crystal; functional; remark; migration barrier of the Ti interstitial or interstitialcy (along [0001]) [eV]; migration barrier of the Ti interstitial or interstitialcy (along [4-510]) [eV]
Ti diffusion along the Σ7 (21-30)[0001] symmetric tilt grain boundary in hcp Ru; PBEsol; "the same calculation in r2SCAN missed its lab check; may depend on the cell's width"; 1.68; 4.06